Q: What does rev-vdW-DF2 give for CeB6 (space group Pm-3m)?
A: The bulk modulus is 175 GPa.
Experiment gives it a bulk modulus of 168 GPa (CsCl-type).